DFT results

PBEsol run on Nb₂TaC₃ in C2/m finished: shear modulus μ = 222 GPa, Young's modulus (Y) = 544 GPa
r2SCAN run on Ga₃Co₆Fe in R3m finished: shear modulus μ = 95 GPa, Young's modulus (Y) = 245 GPa